{"formula": "NbUCsO₆", "sg": "P2₁/c", "xc": "r2SCAN", "⟨q_Bader⟩(Cs) [e]": 0.92, "⟨q_Bader⟩(U) [e]": 3.05, "⟨q_Bader⟩(Nb) [e]": 2.72, "⟨q_Bader⟩(O) [e]": -1.12}
{"formula": "LaAu9In2", "sg": "R-3m", "xc": "r2SCAN", "⟨q_Bader⟩(La) [e]": 1.79, "⟨q_Bader⟩(Au) [e]": -0.33, "⟨q_Bader⟩(In) [e]": 0.59}
{"formula": "CoC34O4", "sg": "R-3m", "xc": "r2SCAN+rVV10", "⟨q_Bader⟩(Co) [e]": 0.64, "⟨q_Bader⟩(C) [e]": 0.12, "⟨q_Bader⟩(O) [e]": -1.19}
{"formula": "americium(III) oxybromide", "sg": "P4/nmm", "xc": "r2SCAN", "⟨q_Bader⟩(Am) [e]": 2.02, "⟨q_Bader⟩(O) [e]": -1.29, "⟨q_Bader⟩(Br) [e]": -0.73}
{"formula": "Al₂GaKI₈", "sg": "P3̄", "xc": "r2SCAN+rVV10", "⟨q_Bader⟩(K) [e]": 0.91, "⟨q_Bader⟩(Ga) [e]": 0.58, "⟨q_Bader⟩(Al) [e]": 2.19, "⟨q_Bader⟩(I) [e]": -0.73}
{"formula": "SrK₂P₂O₇", "sg": "P2₁/c", "xc": "r2SCAN", "⟨q_Bader⟩(K) [e]": 0.88, "⟨q_Bader⟩(Sr) [e]": 1.70, "⟨q_Bader⟩(P) [e]": 3.85, "⟨q_Bader⟩(O) [e]": -1.59}
{"formula": "Zn₅Y", "sg": "P6₃/mmc", "xc": "r2SCAN", "⟨q_Bader⟩(Y) [e]": 1.61, "⟨q_Bader⟩(Zn) [e]": -0.32}
{"formula": "Al₄CuPt₃Y₂", "sg": "P4̄m2", "xc": "r2SCAN", "⟨q_Bader⟩(Y) [e]": 1.81, "⟨q_Bader⟩(Pt) [e]": -3.24, "⟨q_Bader⟩(Cu) [e]": -0.94, "⟨q_Bader⟩(Al) [e]": 1.77}
{"formula": "strontium titanium trioxide", "sg": "R3̄", "xc": "r2SCAN", "⟨q_Bader⟩(Sr) [e]": 1.61, "⟨q_Bader⟩(Ti) [e]": 2.31, "⟨q_Bader⟩(O) [e]": -1.31}
{"formula": "Fe₂OF₃", "sg": "Cmcm", "xc": "r2SCAN+U", "⟨q_Bader⟩(Fe) [e]": 1.80, "⟨q_Bader⟩(O) [e]": -1.24, "⟨q_Bader⟩(F) [e]": -0.79}
{"formula": "NpK₃Cs₂S₆", "sg": "C2/m", "xc": "r2SCAN+rVV10", "⟨q_Bader⟩(Cs) [e]": 0.78, "⟨q_Bader⟩(K) [e]": 0.82, "⟨q_Bader⟩(Np) [e]": 2.02, "⟨q_Bader⟩(S) [e]": -1.01}
{"formula": "TlRu₂Y₃", "sg": "P4/mmm", "xc": "r2SCAN", "⟨q_Bader⟩(Y) [e]": 1.52, "⟨q_Bader⟩(Ru) [e]": -1.75, "⟨q_Bader⟩(Tl) [e]": -1.05}
{"formula": "Al₂Au₅Ca₂", "sg": "P4/mmm", "xc": "r2SCAN", "⟨q_Bader⟩(Ca) [e]": 1.46, "⟨q_Bader⟩(Au) [e]": -1.13, "⟨q_Bader⟩(Al) [e]": 1.36}
{"formula": "AgBaSb", "sg": "P6₃/mmc", "xc": "r2SCAN+rVV10", "⟨q_Bader⟩(Ba) [e]": 1.33, "⟨q_Bader⟩(Ag) [e]": -0.33, "⟨q_Bader⟩(Sb) [e]": -1.00}
{"formula": "Ag₄TeSe₅", "sg": "I4/m", "xc": "r2SCAN", "⟨q_Bader⟩(Ag) [e]": 0.42, "⟨q_Bader⟩(Te) [e]": 0.76, "⟨q_Bader⟩(Se) [e]": -0.49}
{"formula": "BeCdTe₂", "sg": "P4̄m2", "xc": "r2SCAN+rVV10", "⟨q_Bader⟩(Cd) [e]": 0.57, "⟨q_Bader⟩(Be) [e]": 1.55, "⟨q_Bader⟩(Te) [e]": -1.06}
{"formula": "Ag₅PdBa₆", "sg": "Cmmm", "xc": "r2SCAN", "⟨q_Bader⟩(Ba) [e]": 1.14, "⟨q_Bader⟩(Pd) [e]": -1.43, "⟨q_Bader⟩(Ag) [e]": -1.08}
{"formula": "Mg3Mn3O4(BO3)2", "sg": "P1", "xc": "r2SCAN+U", "⟨q_Bader⟩(Mg) [e]": 1.76, "⟨q_Bader⟩(Mn) [e]": 1.72, "⟨q_Bader⟩(B) [e]": 2.41, "⟨q_Bader⟩(O) [e]": -1.53}
{"formula": "AlPt₃Y₃", "sg": "Cmcm", "xc": "r2SCAN", "⟨q_Bader⟩(Y) [e]": 1.73, "⟨q_Bader⟩(Pt) [e]": -2.24, "⟨q_Bader⟩(Al) [e]": 1.51}
{"formula": "Zn₄AuPt₃Sr₂", "sg": "P4̄m2", "xc": "r2SCAN", "⟨q_Bader⟩(Sr) [e]": 1.45, "⟨q_Bader⟩(Pt) [e]": -1.19, "⟨q_Bader⟩(Au) [e]": -0.70, "⟨q_Bader⟩(Zn) [e]": 0.34}
{"formula": "Cu2Co3PdSe8", "sg": "R3m", "xc": "r2SCAN", "⟨q_Bader⟩(Cu) [e]": 0.49, "⟨q_Bader⟩(Co) [e]": 0.57, "⟨q_Bader⟩(Pd) [e]": 0.13, "⟨q_Bader⟩(Se) [e]": -0.35}
{"formula": "Al₄Ta₁₁", "sg": "P2/m", "xc": "r2SCAN", "⟨q_Bader⟩(Ta) [e]": 0.03, "⟨q_Bader⟩(Al) [e]": -0.07}
{"formula": "Gd₂VO₈P", "sg": "I4̄m2", "xc": "r2SCAN", "⟨q_Bader⟩(Gd) [e]": 2.27, "⟨q_Bader⟩(V) [e]": 2.28, "⟨q_Bader⟩(P) [e]": 3.86, "⟨q_Bader⟩(O) [e]": -1.33}
{"formula": "SnK₂Se₃", "sg": "P1̄", "xc": "r2SCAN+rVV10", "⟨q_Bader⟩(K) [e]": 0.82, "⟨q_Bader⟩(Sn) [e]": 1.25, "⟨q_Bader⟩(Se) [e]": -0.96}